We ran PBEsol on Ba3BeO3(O2) in Pma2, no. 28 and found that its mass per unit volume is 5.30 g cm⁻³ and its formation energy with respect to competing phases is 76 meV atom⁻¹.

We ran r2SCAN on MgWN2 in R3m and found that its mass per unit volume is 10.02 g cm⁻³, its formation energy with respect to competing phases is 39 meV atom⁻¹ and its E_coh per atom is 5.85 eV/atom.

We ran r2SCAN+rVV10 on Cu2GaBTe4 in I-42m, no. 121 and found that its mass per unit volume is 6.19 g cm⁻³, its formation energy with respect to competing phases is 107 meV atom⁻¹ and its E_coh per atom is 3.52 eV/atom.

When BaHgS2 in I4/mcm is calculated with r2SCAN+rVV10, the mass per unit volume is 5.92 g cm⁻³, the formation energy with respect to competing phases is 26 meV atom⁻¹ and the E_coh per atom is 3.66 eV/atom. In experiments on BaHgS2 (Pmc21), the density is 5.92 g/cm³ (measured density).